Computed values

With spin-polarised G0W0@HSE06, we obtain for triclinic MnSb2F12 (space group P-1) (start: HSE06) a height of the lowest empty d state above the conduction band bottom from one-shot GW on top of HSE06 of 3.87 eV.
With spin-polarised G0W0@HSE06, we obtain for triclinic TlMnF6 (space group P-1) a height of the lowest empty d state above the conduction band bottom from one-shot GW on top of HSE06 of 0.00 eV.